Crystal & System & Theory & Remark & IR intensity per cell with the field normal to the surface [km/mol] \\
\hline
α-cristobalite SiO₂(101) surface with 4.9 single silanol groups per nm² & band of the Si-O stretch of O bonded to Hf and Si (mixed with the Hf-O stretch of O bonded to Hf and Si; one mode per cell) at the reacting site after the step Hf-O-H* + ZrCl4 → Hf-O-ZrCl3* + HCl (earlier: HfCl4 binds at O-H and loses Cl as HCl, then H2O replaces the grafted group's Cl with OH, releasing HCl (three times)), cell area 1.6 nm² & rev-vdW-DF2 & not checked against measurements; the product may have lower forms & 300 \\